First-principles data

LDA predicts that a neutral Ni-on-Sb antisite (site 3 of 3) in MgLa2Ni3Sb4 in P-4m2 (30-atom cell, from the pure elements) (remark: doubtful: it includes the strain energy of another functional's geometry) has an E_form of 2.23 eV. r²SCAN gives a neutral lanthanum-on-aluminum antisite (4-fold site) in La₂Pt₄Al₃Sn in P-4m2 (30-atom cell, from the pure elements) an E_form of 0.82 eV. HSE06 predicts that a neutral hydrogen interstitial defect in NbVCu₂Ge₄ in P4mm (32-atom cell, from the pure elements) (remark: doubtful: it includes the strain energy of another functional's geometry) has an E_form of 0.75 eV. PBEsol gives a neutral iron-site vacancy in filled skutterudite ThFe₄P₁₂ (34-atom cell, from the pure elements) an E_form of 5.25 eV. MACE-MPA-0 (machine-learned potential) predicts that a neutral oxygen-site vacancy in La₂O in P4/mmm (24-atom cell, La-rich) has an E_form of 0.56 eV. r2SCAN+rVV10 gives a neutral fluorine-site vacancy (next to 1 Ca, 8 F, 2 La and 1 Na) in NaCaLaF₆ in P3 (27-atom cell, from the pure elements) an E_form of 6.92 eV. r2SCAN+SOC gives a neutral Cu vacancy (site 2 of 3) in Cu2GeTe3 in Fdd2 (24-atom cell, from the pure elements) (remark: doubtful: it includes the strain energy of another functional's geometry) an E_form of 0.35 eV. PBEsol gives a neutral Zn vacancy (next to 8 La) in CaLa2Zn3 in P4/mmm (24-atom cell, from the pure elements) an E_form of 1.00 eV. HSE06 predicts that a neutral copper-site vacancy (site 3 of 3) in Sr₂Cu₄AsSb₃ in P-4m2 (30-atom cell, from the pure elements) (remark: doubtful: it includes the strain energy of another functional's geometry) has an E_form of 0.57 eV. AM05 gives a neutral Nb-on-Ti antisite in TiNb2Pt in P42/mmc (32-atom cell, from the pure elements) (remark: doubtful: it includes the strain energy of another functional's geometry) an E_form of 0.32 eV. r2SCAN+SOC predicts that a neutral palladium-on-gallium antisite (site 1 of 3) in Ba₂Pt₃PdGa₄ in C222 (30-atom cell, from the pure elements) (remark: doubtful: it includes the strain energy of another functional's geometry) has an E_form of 0.64 eV. OFR2 predicts that a neutral copper-site vacancy in Co₄Cu in I4/mmm (25-atom cell, Cu-rich) (remark: doubtful: it includes the strain energy of another functional's geometry) has an E_form of 1.54 eV. r2SCAN+SOC predicts that a neutral Ta vacancy in TaAu5 in P4/mmm (24-atom cell, Au-rich) (remark: doubtful: it includes the strain energy of another functional's geometry) has an E_form of 1.15 eV. r2SCAN+rVV10 gives a neutral P vacancy in MgMnVP2O8F2 in P-1 (30-atom cell, from the pure elements) an E_form of 8.97 eV. MACE-MPA-0 (machine-learned potential) gives a neutral aluminum-on-indium antisite (site 4 of 4) in In₄AlPSb₄ in Cm (30-atom cell, from the pure elements) an E_form of -0.15 eV. PET-MAD-S 1.6 (machine-learned potential) predicts that a neutral lanthanum interstitial in La₂Ag₄ZnAl₃ in C222 (30-atom cell, from the pure elements) has an E_form of 2.96 eV. r²SCAN predicts that a neutral I vacancy in Rb2TeBr4I2 in I4/m (36-atom cell, from the pure elements) has an E_form of 1.32 eV. MACE-MPA-0 (machine-learned potential) predicts that a neutral lead-on-potassium antisite in K₂CuPbN₆O₁₂ in Fmmm (44-atom cell, from the pure elements) has an E_form of 2.22 eV. BEEF-vdW predicts that a neutral carbon interstitial defect in Ru₂Co₃NiAl₆ in Pmmm (24-atom cell, from the pure elements) (remark: doubtful: it includes the strain energy of another functional's geometry) has an E_form of 3.23 eV. PBEsol predicts that a neutral vanadium-site vacancy in Ba₂SrV₂O₈ in R-3m (26-atom cell, from the pure elements) (remark: doubtful: the cell's symmetry or starting geometry may have kept it from a lower structure) has an E_form of 13.00 eV. SevenNet-0 (machine-learned potential) predicts that a neutral palladium-site vacancy (next to 8 Pd and 4 Sc) in MgScPd₆ in P4/mmm (32-atom cell, from the pure elements) has an E_form of 1.64 eV. SevenNet-0 (machine-learned potential) gives a neutral O interstitial in BaHSI in P63mc (32-atom cell, from the pure elements) an E_form of -0.97 eV. HSE06 gives a neutral titanium-site vacancy in TiRh₇ in Fm-3m (32-atom cell, Ti-rich) (remark: doubtful: it includes the strain energy of another functional's geometry) an E_form of 4.22 eV. OFR2 gives a neutral helium interstitial defect in Ti₂VB₂ in P4/mbm (30-atom cell, from the pure elements) (remark: doubtful: it includes the strain energy of another functional's geometry) an E_form of 2.98 eV. PET-OMAD-S (machine-learned potential) gives a neutral arsenic-on-bismuth antisite in SrBiAs in Cmcm (30-atom cell, from the pure elements) an E_form of -0.07 eV. SevenNet-0 (machine-learned potential) gives a neutral oxygen-site vacancy (site 1 of 2) in Zr₈C₄O₃ in C2/m (30-atom cell, from the pure elements) an E_form of 4.97 eV. r²SCAN predicts that a neutral platinum-site vacancy (next to 8 Pt, 2 Sb and 2 Zn) in Pt₆ZnSb in P4/mmm (32-atom cell, from the pure elements) has an E_form of 0.80 eV. PBEsol predicts that a neutral uranium-site vacancy in cesium diuranate in C2/m (33-atom cell, from the pure elements) has an E_form of 14.12 eV. HSE06+D3(BJ) gives a neutral Ta-on-W antisite (site 2 of 2) in TaW3Se8 in Imm2 (24-atom cell, from the pure elements) (remark: doubtful: it includes the strain energy of another functional's geometry) an E_form of -1.00 eV. r2SCAN+SOC predicts that a neutral palladium-site vacancy in SrPd₄Si₂ in P4₂/mnm (28-atom cell, from the pure elements) (remark: doubtful: it includes the strain energy of another functional's geometry) has an E_form of 1.98 eV. MACE-MPA-0 (machine-learned potential) predicts that a neutral sulfur-site vacancy (site 2 of 4) in TlCr₅S₈ in C2/m (28-atom cell, from the pure elements) (remark: not the ground state) has an E_form of 2.63 eV. r²SCAN gives a neutral germanium-site vacancy (next to 3 Ir) in Mg₄IrPdGe₂ in P-6m2 (32-atom cell, from the pure elements) (remark: doubtful) an E_form of 2.50 eV.